Task: estimate the r2SCAN result for Sr3WO6 (tristrontium tungstate) (space group Fm-3m) (on the lattice of Ba3WO6).
Answer: average nearest-neighbour interatomic distance 2.243 Å and mean first-shell distance at the Sr site 3.010 Å